{"compound": "Hf₀.₅Zr₀.₅O₂ in the tetragonal P42/nmc structure with Al replacing 6.25% of the cations and F replacing 3.12% of the anions", "system": "stress-free, Hf₁₅Zr₁₅Al₂O₆₂F₂ SQS supercell, one configuration", "method": "LDA", "remark": "the same calculation in r2SCAN+rVV10 missed its lab check", "ΔE relative to the polar Pca2_1 phase [meV per formula unit]": 13.1}